First-principles data

r2SCAN+rVV10 run on cubic Ca3SnO(100) covered by cubic CaTe(100) finished: work of separation W_sep = 0.649 J/m², shortest nearest-neighbour distance across the interface = 2.22 Å, interface dipole Δ = 0.768 eV
r2SCAN+rVV10 run on tetragonal BiOBr(001) covered by cubic Si(100), lattice match 2 finished: work of separation W_sep = 0.302 J/m², shortest nearest-neighbour distance across the interface = 2.65 Å, interface dipole Δ = -0.000356 eV
r2SCAN+rVV10 run on Os(0001) on Mo2N(101) (anti-anatase structure) finished: work of separation W_sep = 4.32 J/m², interfacial work of adhesion (bounded above by 2γ of the metal) = 4.32 J/m², Young contact angle θ_Y = 79.4 deg, interfacial distance = 1.92 Å
r2SCAN+rVV10 run on wurtz-stannite Cu2HgSiSe4(110) covered by hexagonal Zr(10-10) (remark: this method failed a lab check: work of separation) finished: work of separation W_sep = 2.66 J/m²
r2SCAN+rVV10 run on cubic BeSe(110) covered by cubic CoSi(110) (remark: this method failed a lab check: work of separation) finished: work of separation W_sep = 0.600 J/m²
r2SCAN+rVV10 run on double perovskite Ca3WO6(001) covered by trigonal CaMg2Bi2(0001) finished: work of separation W_sep = 1.36 J/m², shortest nearest-neighbour distance across the interface = 1.93 Å, interface dipole Δ = 1.85 eV
r2SCAN+rVV10 run on hexagonal MnBi(10-10) covered by fcc Pt(100) finished: work of separation W_sep = 2.84 J/m², shortest nearest-neighbour distance across the interface = 2.51 Å, ΔΦ (Pt relative to MnBi) = 1.40 eV
r2SCAN+rVV10 run on pyrite-type PdAs2(100) covered by hexagonal V2AlC(0001), lattice match 2 finished: work of separation W_sep = 3.63 J/m², shortest nearest-neighbour distance across the interface = 2.34 Å, ΔΦ (V2AlC relative to PdAs2) = -0.234 eV
r2SCAN+rVV10 run on rhombohedral InSe(0001) covered by hexagonal Ru(0001) (remark: this method failed a lab check: work of separation) finished: work of separation W_sep = 1.11 J/m²
r2SCAN+rVV10 run on FeB-type ZrGe(001) covered by fcc Au(111), lattice match 2 finished: work of separation W_sep = 2.38 J/m², shortest nearest-neighbour distance across the interface = 2.54 Å, ΔΦ (Au relative to ZrGe) = 1.47 eV
r2SCAN+rVV10 run on tetragonal Si3Ge(112) [diamond structure (110)] covered by perovskite PrScO3(100) finished: work of separation W_sep = 1.92 J/m², shortest nearest-neighbour distance across the interface = 1.73 Å, interface dipole Δ = -1.76 eV
r2SCAN+rVV10 run on P-3m1 Ta2C(01-11) on Pnma Ni2Si(100) finished: work of separation W_sep = 3.99 J/m², shortest nearest-neighbour distance across the interface = 1.83 Å, ΔΦ (Ta2C relative to Ni2Si) = -0.0156 eV
r2SCAN+rVV10 run on tetragonal Bi2O2Se(103) covered by cubic SiGe(110) finished: work of separation W_sep = 1.40 J/m², shortest nearest-neighbour distance across the interface = 1.70 Å, interface dipole Δ = 0.834 eV
r2SCAN+rVV10 run on cubic PbTe(110) covered by rhombohedral CaCN2(01-12) finished: work of separation W_sep = 0.424 J/m², shortest nearest-neighbour distance across the interface = 2.60 Å, interface dipole Δ = -0.580 eV
r2SCAN+rVV10 run on rhombohedral NaHF2(01-12) covered by bcc Nb(100) (remark: this method failed a lab check: work of separation) finished: work of separation W_sep = 0.678 J/m²
r2SCAN+rVV10 run on P63/mmc ScTe(10-10) on Fm-3m Co2MnAl(111) finished: work of separation W_sep = 2.17 J/m², shortest nearest-neighbour distance across the interface = 2.43 Å, ΔΦ (ScTe relative to Co2MnAl) = -0.613 eV
r2SCAN+rVV10 run on cubic PbSe(100) covered by trigonal PtSe2(0001) (remark: this method failed a lab check: work of separation) finished: work of separation W_sep = 0.416 J/m²
r2SCAN+rVV10 run on orthorhombic Te2SO7(010) covered by fcc Cu(111) (remark: this method failed a lab check: work of separation) finished: work of separation W_sep = 0.179 J/m²
r2SCAN+rVV10 run on C-type Dy2O3(110) covered by rhombohedral Sb2TeSe2(0001) finished: work of separation W_sep = 0.454 J/m², shortest nearest-neighbour distance across the interface = 2.68 Å, interface dipole Δ = 0.165 eV
r2SCAN+rVV10 run on antifluorite Ir2P(100) covered by fcc Pd(100) finished: work of separation W_sep = 5.05 J/m², shortest nearest-neighbour distance across the interface = 2.74 Å, ΔΦ (Pd relative to Ir2P) = 0.0404 eV
r2SCAN+rVV10 run on Fm-3m Pb(110) on Pnma Sb2Se3(100) (remark: this method failed a lab check: work of separation) finished: work of separation W_sep = 0.363 J/m²
r2SCAN+rVV10 run on tetragonal LaCuOS(001) covered by cubic CaS(100) finished: work of separation W_sep = 1.40 J/m², shortest nearest-neighbour distance across the interface = 2.26 Å, interface dipole Δ = -0.691 eV
r2SCAN+rVV10 run on zinc-blende ZnTe(110) covered by cubic KCl(100), lattice match 2 finished: work of separation W_sep = 0.167 J/m², shortest nearest-neighbour distance across the interface = 2.46 Å, interface dipole Δ = -1.16 eV
r2SCAN+rVV10 run on cubic BeS(100) covered by cubic CaO(100) finished: work of separation W_sep = 1.76 J/m², shortest nearest-neighbour distance across the interface = 1.55 Å, interface dipole Δ = -2.86 eV